LAK on r2SCAN geometries predicts that a Ga atom (bonded to 4 O; 2.80 Å from the defect) at interstitial H (charge +1; as a hydroxyl; nearest metals In at 2.6 Å, In at 2.6 Å, In at 2.7 Å, Ga at 2.8 Å and Ga at 2.8 Å) in amorphous InGaZnO$_{4}$ with a low mass density of 5.53 g cm⁻³ (remark: such values missed their lab check; a learned potential made the glass; includes a lasting rearrangement of the glass) has a quadrupole coupling C_Q of ⁷¹Ga of -14.9 MHz.